compound  system  functional  remark  result
NH3-assisted hydrolysis of the Si–N bond in the silicon nitride cluster model Si(OH)3-N(SiH3)2 in aqueous solution  3 further explicit waters, etchant at 1 mol/L, an alternative to the lowest path found, associative path  ωB97M-V/SMD//B3LYP-D4  this method missed its lab check; ωB97M-V's Si-N barriers are far below those from measured etch rates  free energy of activation ΔG_act (25 °C, max. rise from reactants or any prior minimum) 77.6 kJ mol⁻¹
the aqueous cleavage of the In-O bond of [In(OH)3-OSi(OH)3]⁻ (a cluster model of a silicate of In) by HF2⁻  3 further explicit waters, etchant at 1 mol/L, a path on which the metal first binds the new group  r2SCAN-D4/SMD//B3LYP-D4  this method missed its lab check; continuum solvation is poor at so high a charge; the metal has fewer neighbors than in many solids, so may react far more easily than its film; the metal may hold too few waters; ωB97M-V's barriers on metals are below measured ones; forms with a further bridge, which can be much lower, were left out  free energy of activation ΔG_act (25 °C, max. rise from reactants or any prior minimum) 22.9 kJ mol⁻¹; log10 k (Eyring, per bond, k in s⁻¹, 25 °C, 1 M etchant) 8.8
Ge–Si oxidation reaction between ClO⁻ and the GeH2(SiH3)–SiH3 molecular cluster model of SiGe in aqueous solution  3 further explicit waters, etchant at 1 mol/L, one-step oxidation  ωB97M-V/C-PCM//B3LYP-D4  this method missed its lab check; ωB97M-V's barriers for Ge and SiGe are far above those from measured etch rates  free energy of activation ΔG_act (25 °C, max. rise from reactants or any prior minimum) 55.5 kJ mol⁻¹; log10 k (Eyring, per bond, k in s⁻¹, 25 °C, 1 M etchant) 3.1
Si-O bond-breaking step in wet etching of low-k SiCOH (modeled by the Si(CH3)3-OSiH3 cluster) by H3PO4 in water  3 further explicit waters, etchant at 1 mol/L, direct path with no adduct  LC-ωPBE-D3(BJ)/SMD//B3LYP-D4  this method missed its lab check  free energy of activation ΔG_act (25 °C, max. rise from reactants or any prior minimum) 104.4 kJ mol⁻¹; log10 k (Eyring, per bond, k in s⁻¹, 25 °C, 1 M etchant) -5.5
aqueous cleavage of the Si-O bond of Si(OH)2-O in the ring Si(OH)2O(Si(OH)2O)3 (a cluster model of SiO2) by acid hydrolysis with H3O⁺  3 further explicit waters, etchant at 1 mol/L, associative path  LC-ωPBE-D3(BJ)/SMD//B3LYP-D4  this method missed its lab check; probably too high, as the hydronium must stay beside the bond  free energy of activation ΔG_act (25 °C, max. rise from reactants or any prior minimum) 87.9 kJ mol⁻¹; log10 k (Eyring, per bond, k in s⁻¹, 25 °C, 1 M etchant) -2.6
Si–Ge oxidation reaction between HO2⁻ and the Si(GeH3)F2–GeH3 molecular cluster model of SiGe in aqueous solution  3 further explicit waters, etchant at 1 mol/L, an alternative to the lowest path found, multistep oxidation  ωB97M-V/SMD//B3LYP-D4  this method missed its lab check; rough, as a constrained structure stands in for a saddle; ωB97M-V's barriers for Ge and SiGe are far above those from measured etch rates  free energy of activation ΔG_act (25 °C, max. rise from reactants or any prior minimum) 62.5 kJ mol⁻¹
aqueous cleavage of the Ge-Ge bond of Ge(GeH3)(OH)2-GeH3 (a cluster model of germanium) by F⁻ with NH4⁺  3 further explicit waters, etchant at 1 mol/L, its parts already together, associative path  PBE0-D3(BJ)/SMD//B3LYP-D4  this method missed its lab check; ωB97M-V's barriers for Ge and SiGe are far above those from measured etch rates  free energy of activation ΔG_act (25 °C, max. rise from reactants or any prior minimum) 111.1 kJ mol⁻¹; log10 of the reaction rate per bond in 1/s from the Eyring equation at 25 °C with the preassociated etchant complex at 1 M -6.7
aqueous-phase Si–N bond breaking by H2SO4 in silicon nitride modeled by the Si(NHSiH3)2F-NHSiH3 cluster  3 further explicit waters, etchant at 1 mol/L, its parts already together, an alternative to the lowest path found, associative path  ωB97M-V/C-PCM//B3LYP-D4  this method missed its lab check; ωB97M-V's Si-N barriers are far below those from measured etch rates  free energy of activation ΔG_act (25 °C, max. rise from reactants or any prior minimum) 42.4 kJ mol⁻¹
oxidation of the Ge–H bond in the Ge cluster model GeH(GeH3)(OH)-H by H2O2 in aqueous solution  3 further explicit waters, etchant at 1 mol/L, one-step oxidation  ωB97M-V/C-PCM//B3LYP-D4  this method missed its lab check; B3LYP-D4 and ωB97M-V disagree, so the saddle may be misplaced; probably too high, as this functional overestimates saddles with a long O-O bond; ωB97M-V's barriers for Ge and SiGe are far above those from measured etch rates  free energy of activation ΔG_act (25 °C, max. rise from reactants or any prior minimum) 164.4 kJ mol⁻¹; log10 k (Eyring, per bond, k in s⁻¹, 25 °C, 1 M etchant) -16.0
cleavage of the Si–H bond in SiH(SiH3)2-H (Si cluster model) by aqueous OH⁻  no further explicit waters, etchant at 1 mol/L, associative path  LC-ωPBE-D3(BJ)/SMD//B3LYP-D4  this method missed its lab check; with so few waters the separated reactants lie too high, so the etchant seems too reactive  free energy of activation ΔG_act (25 °C, max. rise from reactants or any prior minimum) 32.9 kJ mol⁻¹; log10 k (Eyring, per bond, k in s⁻¹, 25 °C, 1 M etchant) 7.0
the aqueous cleavage of the Si-F bond of Si(OSiH3)3-F (a cluster model of fluorinated SiO2) by HO2⁻ (keeping its O-O bond)  3 further explicit waters, etchant at 1 mol/L, associative path  LC-ωPBE-D3(BJ)/SMD//B3LYP-D4  this method missed its lab check  free energy of activation ΔG_act (25 °C, max. rise from reactants or any prior minimum) 32.0 kJ mol⁻¹; log10 k (Eyring, per bond, k in s⁻¹, 25 °C, 1 M etchant) 7.2
wet-etch step in which HF in water breaks the Si-Ge bond of the SiGe cluster model SiH(GeH3)2-GeH3  3 further explicit waters, etchant at 1 mol/L, an alternative to the lowest path found, direct path with no adduct  ωB97M-V/SMD//B3LYP-D4  this method missed its lab check; ωB97M-V's barriers for Ge and SiGe are far above those from measured etch rates  free energy of activation ΔG_act (25 °C, max. rise from reactants or any prior minimum) 111.7 kJ mol⁻¹
Y-O hydrolysis step in acidic wet etching of Y2O3 (modeled by the YCl2(H2O)-OY(OH)2(H2O) cluster) with aqueous H3O⁺  3 further explicit waters, etchant at 1 mol/L, hydrolysis  ωB97M-V/C-PCM//B3LYP-D4  this method missed its lab check; the metal has fewer neighbors than in many solids, so may react far more easily than its film; the metal may hold too few waters; ωB97M-V's barriers on metals are below measured ones; forms with a further bridge, which can be much lower, were left out  free energy of activation ΔG_act (25 °C, max. rise from reactants or any prior minimum) 81.5 kJ mol⁻¹; log10 k (Eyring, per bond, k in s⁻¹, 25 °C, 1 M etchant) -1.5
Ge–Te bond oxidation in GeH2(OH)-TeGeH3 (GeTe cluster model) by aqueous Br2  3 further explicit waters, etchant at 1 mol/L, multistep oxidation  r2SCAN-D4/SMD//B3LYP-D4  this method missed its lab check; rough, as its top isn't a saddle  free energy of activation ΔG_act (25 °C, max. rise from reactants or any prior minimum) 29.6 kJ mol⁻¹; log10 k (Eyring, per bond, k in s⁻¹, 25 °C, 1 M etchant) 7.6
the aqueous cleavage of the Zr-O bond of Zr(OH)3-OZr(OH)3 (a cluster model of ZrO2) by F⁻  3 further explicit waters, etchant at 1 mol/L, a path on which the metal first binds the new group  ωB97M-V/C-PCM//B3LYP-D4  this method missed its lab check; the metal has fewer neighbors than in many solids, so may react far more easily than its film; the metal may hold too few waters; ωB97M-V's barriers on metals are below measured ones; forms with a further bridge, which can be much lower, were left out  Gibbs energy of activation at 25 °C taken as the largest increase from the reactants or any preceding minimum on or off the reaction path 62.2 kJ mol⁻¹; log10 k (Eyring, per bond, k in s⁻¹, 25 °C, 1 M etchant) 1.9
the aqueous cleavage of the Si-H bond of Si(SiH3)2(OH)-H (a cluster model of silicon) by F⁻  3 further explicit waters, etchant at 1 mol/L, associative path  PBE0-D3(BJ)/SMD//B3LYP-D4  this method missed its lab check  free energy of activation ΔG_act (25 °C, max. rise from reactants or any prior minimum) 77.3 kJ mol⁻¹; log10 k (Eyring, per bond, k in s⁻¹, 25 °C, 1 M etchant) -0.8
the aqueous cleavage of the Si-O bond of Si(OSiH3)F2-OSiH3 (a cluster model of SiO2) by HF  no further explicit waters, etchant at 1 mol/L, an alternative to the lowest path found, associative path  ωB97M-V/SMD//B3LYP-D4  this method missed its lab check  free energy of activation ΔG_act (25 °C, max. rise from reactants or any prior minimum) 108.1 kJ mol⁻¹
the aqueous cleavage of the Si-N bond of Si(OPO(OH)2)(OH)2-NHSiH3 (a cluster model of nitride in phosphoric acid) by OH⁻  3 further explicit waters, etchant at 1 mol/L, an alternative to the lowest path found, associative path  r2SCAN-D4/SMD//B3LYP-D4  this method missed its lab check; ωB97M-V's Si-N barriers are far below those from measured etch rates  free energy of activation ΔG_act (25 °C, max. rise from reactants or any prior minimum) 60.2 kJ mol⁻¹
Si-N hydrolysis step in acidic wet etching of SiCN (modeled by the Si(OH)3-NHSi(CH3)3 cluster) with aqueous H3O⁺  3 further explicit waters, etchant at 1 mol/L, an alternative to the lowest path found, associative path  LC-ωPBE-D3(BJ)/SMD//B3LYP-D4  this method missed its lab check; the vibrations don't confirm a saddle; ωB97M-V's Si-N barriers are far below those from measured etch rates  free energy of activation ΔG_act (25 °C, max. rise from reactants or any prior minimum) 43.5 kJ mol⁻¹
aqueous-phase Si–N bond rupture by H3PO4 at a corner Si(NH2)-NH linkage (silicon nitride modelled as a Si4(NH)6 cage with H on its other corners)  3 further explicit waters, etchant at 1 mol/L, direct path with no adduct  r2SCAN-D4/SMD//B3LYP-D4  this method missed its lab check; ωB97M-V's Si-N barriers are far below those from measured etch rates  free energy of activation ΔG_act (25 °C, max. rise from reactants or any prior minimum) 21.8 kJ mol⁻¹; log10 k (Eyring, per bond, k in s⁻¹, 25 °C, 1 M etchant) 9.0
OH⁻ attack on a GaCl2(H2O)-PH2 cluster representing GaP with Ga–P bond rupture in aqueous medium  3 further explicit waters, etchant at 1 mol/L, hydrolysis  r2SCAN-D4/SMD//B3LYP-D4  this method missed its lab check; the metal has fewer neighbors than in many solids, so may react far more easily than its film; the metal may hold too few waters; ωB97M-V's barriers on metals are below measured ones  free energy of activation ΔG_act (25 °C, max. rise from reactants or any prior minimum) 103.0 kJ mol⁻¹; log10 k (Eyring, per bond, k in s⁻¹, 25 °C, 1 M etchant) -5.2
aqueous-phase oxidation of SiH3-H at the Si-H bond by the HO2⁻ anion  3 further explicit waters, etchant at 1 mol/L, multistep oxidation  r2SCAN-D4/SMD//B3LYP-D4  this method missed its lab check  free energy of activation ΔG_act (25 °C, max. rise from reactants or any prior minimum) 36.9 kJ mol⁻¹; log10 k (Eyring, per bond, k in s⁻¹, 25 °C, 1 M etchant) 6.3
aqueous reaction Si(OH)3-NH2 + H2PO4⁻ (Si–N scission, SiN_x cluster model)  3 further explicit waters, etchant at 1 mol/L, associative path  r2SCAN-D4/SMD//B3LYP-D4  this method missed its lab check; ωB97M-V's Si-N barriers are far below those from measured etch rates  free energy of activation ΔG_act (25 °C, max. rise from reactants or any prior minimum) 27.9 kJ mol⁻¹; log10 k (Eyring, per bond, k in s⁻¹, 25 °C, 1 M etchant) 7.9
the aqueous cleavage of the Si-Ge bond of SiH(GeH3)(SiH3)-GeH3 (a cluster model of SiGe) by F⁻  3 further explicit waters, etchant at 1 mol/L, an alternative to the lowest path found, associative path  ωB97M-V/SMD//B3LYP-D4  this method missed its lab check; rough, as a constrained structure stands in for a saddle; ωB97M-V's barriers for Ge and SiGe are far above those from measured etch rates  free energy of activation ΔG_act (25 °C, max. rise from reactants or any prior minimum) 95.2 kJ mol⁻¹
aqueous-phase Si–N bond breaking by HF in silicon nitride modeled by the Si(NH2)(OH)2-NH2 cluster  3 further explicit waters, etchant at 1 mol/L, associative path  r2SCAN-D4/SMD//B3LYP-D4  this method missed its lab check; ωB97M-V's Si-N barriers are far below those from measured etch rates  free energy of activation ΔG_act (25 °C, max. rise from reactants or any prior minimum) 26.3 kJ mol⁻¹; log10 k (Eyring, per bond, k in s⁻¹, 25 °C, 1 M etchant) 8.2
wet-etch step in which HCl in water breaks the Zr-O bond of the ZrO2 cluster model Zr(OH)2F-OZr(OH)3  3 further explicit waters, etchant at 1 mol/L, its parts already together, a path on which the metal first binds the new group  r2SCAN-D4/SMD//B3LYP-D4  this method missed its lab check; the metal has fewer neighbors than in many solids, so may react far more easily than its film; the metal may hold too few waters; ωB97M-V's barriers on metals are below measured ones; forms with a further bridge, which can be much lower, were left out  free energy of activation ΔG_act (25 °C, max. rise from reactants or any prior minimum) 48.4 kJ mol⁻¹; log10 of the reaction rate per bond in 1/s from the Eyring equation at 25 °C with the preassociated etchant complex at 1 M 4.3
hydrolysis of the Y–O bond in the Y2O3 cluster model YCl2(H2O)-OY(OH)2(H2O) by H2O in aqueous solution  3 further explicit waters, in pure water, hydrolysis  PBE0-D3(BJ)/SMD//B3LYP-D4  this method missed its lab check; the metal has fewer neighbors than in many solids, so may react far more easily than its film; the metal may hold too few waters; ωB97M-V's barriers on metals are below measured ones; forms with a further bridge, which can be much lower, were left out  free energy of activation ΔG_act (25 °C, max. rise from reactants or any prior minimum) 37.6 kJ mol⁻¹; common logarithm of the transition-state theory (TST) rate per bond per second in pure water at 25 °C 6.2
aqueous-phase reaction of HF with Si(OH)3-SiH2OH (Si cluster model) that breaks the Si-Si bond  3 further explicit waters, etchant at 1 mol/L, associative path  LC-ωPBE-D3(BJ)/SMD//B3LYP-D4  this method missed its lab check  free energy of activation ΔG_act (25 °C, max. rise from reactants or any prior minimum) 98.5 kJ mol⁻¹; log10 k (Eyring, per bond, k in s⁻¹, 25 °C, 1 M etchant) -4.5
Si-Si bond cleavage in Si(SiH3)F2-SiH3 (a cluster model of silicon) by F⁻ in aqueous solution  3 further explicit waters, etchant at 1 mol/L, an alternative to the lowest path found, associative path  r2SCAN-D4/SMD//B3LYP-D4  this method missed its lab check; rough, as a constrained structure stands in for a saddle  free energy of activation ΔG_act (25 °C, max. rise from reactants or any prior minimum) 59.2 kJ mol⁻¹
aqueous cleavage of the Si-O bond of Si(OH)3-OSi(OH)3 (a cluster model of SiO2) by water (helped by acetic acid)  3 further explicit waters, etchant at 1 mol/L, an alternative to the lowest path found, associative path  ωB97M-V/SMD//B3LYP-D4  this method missed its lab check  free energy of activation ΔG_act (25 °C, max. rise from reactants or any prior minimum) 84.6 kJ mol⁻¹
cleavage of the Si–O bond of Si(OSiH3)2(CH3)–OSiH3, a molecular model of a low-κ organosilicate dielectric, by HF together with HCl in water  3 further explicit waters, etchant at 1 mol/L, its parts already together, associative path  PBE0-D3(BJ)/SMD//B3LYP-D4  this method missed its lab check  free energy of activation ΔG_act (25 °C, max. rise from reactants or any prior minimum) 85.5 kJ mol⁻¹; log10 of the reaction rate per bond in 1/s from the Eyring equation at 25 °C with the preassociated etchant complex at 1 M -2.2
aqueous cleavage of the Si-N bond of Si(OSi(OH)3)(OH)2-NHSiH3 (a cluster model of nitride with silica on it) by water (helped by H3PO4)  3 further explicit waters, etchant at 1 mol/L, an alternative to the lowest path found, associative path  LC-ωPBE-D3(BJ)/SMD//B3LYP-D4  this method missed its lab check; ωB97M-V's Si-N barriers are far below those from measured etch rates  free energy of activation ΔG_act (25 °C, max. rise from reactants or any prior minimum) 40.2 kJ mol⁻¹